amorphous-phase InGaZnO4, O atom (bonded to 2 In and 1 Ga; 3.17 Å from the defect) at an O vacancy holding one H (charge -1; as H on metal; the missing O was bonded to 2 In and 1 Ga; nearest metals In at 1.9 Å, In at 2.5 Å, Ga at 3.1 Å, Ga at 3.7 Å and Ga at 3.8 Å); LAK on r2SCAN geometries (remark: such values missed their lab check; a learned potential made the glass; it may ionize in a larger cell; metals trap two of the electrons, and in HSE06 such forms are almost never as stable as charge +1); ¹⁷O quadrupolar coupling constant C_Q: 3.97 MHz